First-principles data

formula	symmetry	case	functional	remark	result
trigonal YbAl2Ge2(0001) surface	P-3m1, no. 164	20.2 Å film	MGGAC	4f levels left out	electron affinity 4.4 eV
cubic ordered Mg0.75Hg0.25Te	P-43m, no. 215	indium atom occupying a mercury lattice site, 1 in 4	HSE06	-	calculated widest gap near the Fermi level 1.426 eV; largest spin moment on one atom 0.152 μB
orthorhombic SiS2(010) surface	Pna21, no. 33	11.6 Å film	LDA	-	ionization potential 6.9 eV
monoclinic AlB2NSb2	Cm, no. 8	-	r²SCAN	doubtful: the average over energy may be far from the value at the Fermi level itself, and can even change the other way	density of states within about 0.4 eV of the Fermi level 0.065 states/eV per atom
tetragonal Pt3Al	P4/mbm, no. 127	zinc atom occupying a platinum lattice site (site 2 of 3), 1 in 24	MACE-MPA-0 (machine-learned potential)	-	substitution energy -0.2 eV
monoclinic Cu2CdSiS3Te	Cm, no. 8	-	r²SCAN	-	lattice constant a 7.998 Å; lattice constant b 7.935 Å; lattice constant c 6.552 Å
orthorhombic WInO4	Cmmm, no. 65	neutral vacant tungsten site, 24-atom cell, from the pure elements	GGA-PBEsol	-	defect formation energy 6.3 eV
Co6CuAu11In12	P31m	-	HISS	doubtful: the run may have ended in a false, metastable or unconverged electronic or spin state	spin polarisation near the Fermi level -11.28 %
orthorhombic BaSrCdAs2(010) surface	Cmc21, no. 36	8.7 Å film	r2SCAN+D4	-	surface energy 0.7 J/m²
monoclinic InGa4AlSb6	P2, no. 3	neutral vacant antimony site (next to 4 Ga), 24-atom cell, from the pure elements	TM	doubtful: it includes the strain energy of another functional's geometry	defect formation energy 2.6 eV
orthorhombic Co4Ni	Immm, no. 71	-	GGA-PBEsol	-	volume 10 Å³ per atom
tetragonal MgCd3Ta2Pd18	I4mm, no. 107	-	MACE-MPA-0 (machine-learned potential)	-	volume 16 Å³ per atom
orthorhombic Zr2Zn3Al2Sn	F222, no. 22	-	r²SCAN	-	density of states within about 0.4 eV of the Fermi level 0.241 states/eV per atom
trigonal Y3ZnGa2(10-10) surface	P-3m1, no. 164	12.9 Å film	HSE06	doubtful: it includes the strain energy of another functional's geometry	surface energy 1.2 J/m²
La2SbSe	R-3m	(11-20) surface, 4.4 Å film	HSEsol	doubtful: it includes the strain energy of another functional's geometry	surface energy 0.9 J/m²
monoclinic CoPSe	P21/c, no. 14	-	r²SCAN	-	volume 15 Å³ per atom
tetragonal YbNi2B2C	I4/mmm, no. 139	germanium atom occupying a carbon lattice site, 1 in 5	HSE06	-	density of states within about 0.4 eV of the Fermi level 0.258 states/eV per atom
orthorhombic Ga2BN3	Imm2, no. 44	neutral vacant nitrogen site (next to 1 B), 30-atom cell	r2SCAN+D3(BJ)	-	calculated widest gap near the Fermi level 2.023 eV; calculated gap between filled and empty levels 0.444 eV
Ag5Cu4	I4/mmm	Ni substituting for Cu (8-fold site), 25% Ni	GGA-PBEsol	-	density of states within about 0.4 eV of the Fermi level 0.422 states/eV per atom
orthorhombic LaBi2Sb2(100) surface	Cmcm, no. 63	4.5 Å film	r²SCAN	-	density of states within about 0.2 eV of the Fermi level 0.291 states/eV per atom
monoclinic IrSbP(010) surface	P21/c, no. 14	12.3 Å film	TM	doubtful: it includes the strain energy of another functional's geometry	surface energy 1.6 J/m²
monoclinic Fe5Ga	C2/m, no. 12	-	GGA-PBEsol	-	lowest optical phonon at the zone centre (negative if imaginary) 135.8 cm⁻¹
MgB7	Imma	Ba substituting for Mg (12-fold site), 1 in 4	LDA	doubtful: it includes the strain energy of another functional's geometry	substitution energy 7.3 eV
rhombohedral FrICl2	R-3m, no. 166	-	r²SCAN	-	mean electron mass 0.91 electron masses
orthorhombic Ag2SnTe3(010) surface	Fdd2, no. 43	20.3 Å film	HSE06	doubtful: it includes the strain energy of another functional's geometry	surface energy 0.3 J/m²
monoclinic Tl2Sn2S3	C2/c, no. 15	-	GGA-PBEsol	-	calculated widest gap near the Fermi level 0.455 eV; calculated gap between filled and empty levels 0.455 eV
tetragonal LaYGa2	P4/mmm, no. 123	neutral yttrium-on-gallium antisite, 32-atom cell	SOGGA11	-	density of states within about 0.4 eV of the Fermi level 0.734 states/eV per atom
rhombohedral Ca4MgTe5(11-20) surface	R-3m, no. 166	8.8 Å film	HSE06	-	ionization potential 5.0 eV
monoclinic Au7CdInGa2	C2, no. 5	-	SevenNet-0 (machine-learned potential)	-	volume 20 Å³ per atom
trigonal Hf6PdAs2	P31m, no. 157	zirconium atom occupying a hafnium lattice site (4-fold site), 1 in 18	r²SCAN	-	density of states within about 0.4 eV of the Fermi level 0.563 states/eV per atom
orthorhombic Nb3CN2	Cmc21, no. 36	neutral vacant niobium site (next to 1 C and 5 N), 24-atom cell	GGA-PBEsol	-	density of states within about 0.4 eV of the Fermi level 0.350 states/eV per atom
TaWSSe3	P-6m2	V substituting for Ta, 1 in 6	optB88-vdW	-	density of states within about 0.4 eV of the Fermi level 0.376 states/eV per atom; spin polarisation near the Fermi level -4.02 %; net spin moment of the cell 2.042 μB; largest spin moment on one atom 1.113 μB